We ran HSE06 + SOC on an InGaAs (In fraction 0.75)/AlGaSb (Al fraction 0.3125) heterostructure, (001) orientation, at the in-plane lattice constant of In0.75Ga0.25As and found that its conduction band lineup (Al0.3125Ga0.6875Sb measured from In0.75Ga0.25As) is 1.16 eV, its valence band lineup (In0.75Ga0.25As measured from Al0.3125Ga0.6875Sb) is -0.630 eV, its theoretical bandgap of In0.75Ga0.25As is 0.423 eV and its theoretical bandgap of Al0.3125Ga0.6875Sb is 0.955 eV.